Calculated properties

ZnCu2SiS2Se2 in P1 by PET-OMat-S (machine-learned potential) → bulk modulus 71 GPa
WNb2TaC4 in R3m, on the lattice of ZrNb2WC4 by r2SCAN → bulk modulus 280 GPa
CdSr2GeN in P2_1/m by r2SCAN → bulk modulus 48 GPa
wurtsalt ZrZnN2 by PET-MAD-S 1.6 (machine-learned potential) → bulk modulus 196 GPa
AgPd6Hf in Cmmm, Cmmm order by PET-OMat-S (machine-learned potential) → bulk modulus 154 GPa
Sc2GeSe4 in Fd-3m by GAM → bulk modulus 45 GPa
hcp Ru in P63/mmc by r2SCAN → bulk modulus 340 GPa [lab value: bulk modulus = 316 GPa]
CoPt7 in Fm-3m by SevenNet-0 (machine-learned potential) → bulk modulus 236 GPa